Within r²SCAN, the AlRu<sub>2</sub>Ti(110) surface (P4/mmm) (t<sub>film</sub> = 4.3 Å) is found to have an average nearest-neighbor distance ⟨d<sub>NN</sub>⟩ of 2.526 angstrom, a slab thickness between the outermost nuclei of 2.191 angstrom and a minimum interatomic distance of 2.515 angstrom.

the tetragonal yttrium dicarbide(001) surface (t<sub>film</sub> = 12.3 Å) was studied in HSE (remark: doubtful: it includes the strain energy of another functional's geometry), where its γ<sub>surf</sub> equals 1.08 J/m2.